DFT results

Crystal & Symmetry & System & Theory & Theoretical direct band gap [eV] \\
\hline
BiCl9Cs3Sb & P3m1 & - & GGA-PBE & 2.878 \\
ordered Si0.5Ge0.5 & P3m1 & - & LDA & 0.647 \\
cubic Br3CsPb & Pm-3m & shear strain of +1.5% between the [110] and [001] directions & HSE06@PBE & 1.964 \\
GeSiO4 & C2 & - & GGA-PBE & 4.447 \\